Calculated properties

ZnGeO₃ ilmenite was studied in PET-MAD-S 1.6 (machine-learned potential) (remark: without LO-TO splitting), where its top optical phonon equals 705 cm-1. Fe₂CoPd in No. 123 was studied in PET-OMat-S (machine-learned potential) (remark: without LO-TO splitting), where its top optical phonon equals 244 cm-1. Ge3Si in C2/m (+1.6% biaxial strain in the (100) plane) was studied in r2SCAN (remark: without LO-TO splitting), where its top optical phonon equals 438 cm-1. LiCrRu₂ in No. 225 (+0.5% biaxial strain in the (001) plane) was studied in PBE (remark: without LO-TO splitting), where its top optical phonon equals 499 cm-1.